Computed values

Compound & Symmetry & System & Theory & Result \\
\hline
CoBe₄Al & F4̄3m & - & DFT-r2SCAN & V/N 8.7 A^3/atom \\
Ca₂ScNbO₆ & P2₁/c & - & DFT-r2SCAN & ε_inf 4.53; min. optical phonon freq. (Γ point) 109 1/cm; highest zone-centre vibrational frequency including the LO shift 793 1/cm; average frequency of the IR-active modes 188 1/cm \\
Sc2AsSe & P63/mmc & spin-orbit: if heavy & phonons alone in r2SCAN, at 300 K & ρ_ph(300 K) 26.54 micro-ohm cm; electron MFP at room temperature (r²SCAN, incl. SOC correction if any) 6.7 nm \\
Ru2Ir & Cmcm & - & DFT-PBEsol & V/N 13.6 A^3/atom \\